Simulation summary

r2SCAN (PySCF) run on ClH2Si-PH2 bond activation by insertion of AlH finished: binding energy of the complex = 62.28 kJ/mol, insertion barrier = 25.62 kJ/mol, reaction energy = -158.36 kJ/mol